Calculated properties

formula & symmetry & system & theory & electronic density of states near the Fermi level (within about 0.4 eV) [states/eV per atom] \\
\hline
TaNb$_3$AsP$_3$ & Cm, #8 & point defect v$_{\mathrm{P}}$ (q = 0) (site 3 of 3), 24-atom supercell & DFT (PBE) & 0.425 \\